First-principles data

formation of [Ta(C2H2O3)(OH)3(H2O)] from [TaO(OH)3(H2O)2] and C2H4O3 in aqueous solution with release of 2 H2O, ligand, in any protonation state: glycolate by ωB97M-V/SMD//B3LYP-D4 with no outer waters (remark: not checked against measurements, and ωB97M-V/SMD's mean absolute error on binding constants is 8.1 log units) -> log10 of the equilibrium constant at 25 °C 10.2, standard Gibbs energy of reaction at 25 °C -58.5 kJ/mol